Calculated properties

formula & case & theory & remark & result \\
\hline
CaIr on top of a-SiO$_{2}$ & - & r2SCAN with HSE06 band edges & a learned potential made the glass; doubtful & Schottky barrier height for holes 6.184 eV \\
interfacial Tl_Ge or Tl_Si defect in the Si$_{0.75}$Ge$_{0.25}$/Si(110) heterostructure & 1.19×10¹⁴ cm⁻² & DFT-r2SCAN & the alloy is an ordered stand-in & relative energy (Ge site in the 2nd atomic layer of Si$_{0.75}$Ge$_{0.25}$ vs. main interface site) 0.03 eV; site energy when replacing silicon in the interior of Si$_{0.75}$Ge$_{0.25}$, with the main interface site taken as zero -0.02 eV \\
Pm$\bar{3}$m FeNi$_{3}$(111)/P$\bar{6}$m2 WN(0001) interface & - & r2SCAN+rVV10 & - & separation work 5.66 J/m^2; d$_{min}$ (film–substrate) 2.37 Å; junction contact potential -0.11 eV \\
Fm-3m SrF2(111) on monolayer HfS2 & - & r2SCAN+rVV10 & this method missed its lab check & clamped-ion relative permittivity of the film in the thickness direction 2.18 \\